DFT results

[PBEsol+D3(BJ)] AlBN2 in P3m1, neutral B vacancy, 36-atom cell (remark: doubtful: the moment doesn't fit the electron count, so bands are partly filled on this k-mesh): total spin moment ms of the cell = 1.222 Bohr magnetons, largest atomic spin magnetic moment = 0.142 Bohr magnetons
[HISS] InAl2P2As in P63mc, (10-10) surface, 3.5 Å film: E_vac − E_VBM = 5.75 eV
[DFT-r2SCAN] Y2Co2Zn in Immm, (100) surface, 6.1 Å film: electron work function = 3.52 eV
[AM05] CaLaRh2Sn4 in P-1 (remark: doubtful: it includes the strain energy of another functional's geometry): formation energy referenced to the Cmcm phases of CaRhSn2 and LaRhSn2 = 0.871 meV/atom